First-principles data

We ran DFT-r2SCAN on Ca4 F5 N1 (space group No. 71) and found that its energy offset between the first and second valence bands is 0.26 eV.
When ordered SnAs₀.₈P₀.₂ (space group No. 139) is calculated with DFT-r2SCAN, the E_f is -0.04 eV atom⁻¹.
We ran r2SCAN shifted to the HSE06 gap on Ac1 Mg1 O6 Os1 (space group No. 149) and found that its ordinary index n_o at 589 nm (E ⊥ c) is 1.06 and its refractive index n_c at 589 nm is 2.63.
We ran DFT-HSE06 on Co1 O5 Sb1 Sr1 (space group No. 15) and found that its highest Co on-site moment magnitude within atom-centered spheres is 2.93 Bohr magnetons and its highest O on-site moment magnitude within atom-centered spheres is 0.18 Bohr magnetons.
We ran r2SCAN+U on Cu1 Dy2 O5 Sr1 (space group No. 62) and found that its average Bader charge of Sr is 1.61 e, its average Bader charge of Dy is 2.14 e, its average Bader charge of Cu is 1.07 e and its average Bader charge of O is -1.39 e.
We ran DFT-r2SCAN on Ba1 Pt4 Zn9 (space group No. 140) and found that its unscreened Drude plasma energy is 4.23 eV, its lowest-energy plasmon is 11.75 eV, its −ε_1/ε_2 at 633 nm is 0.92, its solar energy absorption of an opaque layer is 29 %, its fraction of daylight transmitted by a 10-nm-thick film is 33 % and its hyperbolic window width is 0.00 eV.
When Fe2 Pd1 Rh1 (space group No. 123) is calculated with DFT-r2SCAN, the density of electronic states at ε_F is 0.52 per eV per atom.
When Cu3 Pt2 Y1 (space group No. 191) is calculated with DFT-r2SCAN, the average Bader charge of Y is 1.84 e, the average Bader charge of Pt is -0.95 e and the average Bader charge of Cu is 0.02 e.